r2SCAN predicts that the (0001) face of Al8 La3 Y1 [No. 156] (outermost layer Al, subsurface La and, on the other side, outermost layer La, subsurface 3 Al) has a γ<sub>avg</sub> of 1.03 J/m² and an average of the principal surface stresses (mean of both faces, tension positive) of 1.4 N/m.

r2SCAN gives the (0001) surface of Zr5Pb3S [P63/mcm] (ending in Zr2S over Zr3Pb3 and, on the other side, ending in Zr3Pb3 over Zr2S) a γ<sub>avg</sub> of 1.40 J/m² and an average of the principal surface stresses (mean of both faces, tension positive) of 1.1 N/m.

r2SCAN gives the (110) surface of V3As2 [P4/m] (ending in half a plane of V over 2 As) a γ<sub>avg</sub> of 1.40 J/m² and an average of the principal surface stresses (mean of both faces, tension positive) of -0.7 N/m.

r2SCAN gives the (101) surface of BaCu9Ge4 [I4/mcm] (ending in half a plane of Ba over Cu2Ge) a γ<sub>avg</sub> of 1.22 J/m² and an average of the principal surface stresses (mean of both faces, tension positive) of 1.0 N/m.

r2SCAN predicts that the (10-2) face of Nb2 S3 [No. 11] (outermost layer S, subsurface Nb (out of NbS) and S and, on the other side, outermost layer S (out of NbS), subsurface Nb, S, Nb, NbS and S) has a γ<sub>avg</sub> of 0.70 J/m² and an average of the principal surface stresses (mean of both faces, tension positive) of 0.4 N/m.

r2SCAN gives the (001) face of Ga3 Ta1 [No. 139] (outermost layer TaGa, subsurface 2 Ga and, on the other side, outermost layer 2 Ga, subsurface TaGa) a γ<sub>avg</sub> of 1.36 J/m² and an average of the principal surface stresses (mean of both faces, tension positive) of 3.9 N/m.

r2SCAN predicts that the (211) face of filled skutterudite EuFe<sub>4</sub>P<sub>12</sub> (outermost layer P, subsurface EuFe<sub>2</sub> and, on the other side, outermost layer P, subsurface P and P) has a γ<sub>avg</sub> of 1.71 J/m² and an average of the principal surface stresses (mean of both faces, tension positive) of -0.3 N/m.

r2SCAN predicts that the (102) face of Fe1 Si1 Ti1 [No. 38] (outermost layer FeSi, subsurface Ti and, on the other side, outermost layer 2 Si, subsurface 2 Ti) has a γ<sub>avg</sub> of 2.24 J/m² and an average of the principal surface stresses (mean of both faces, tension positive) of 1.2 N/m.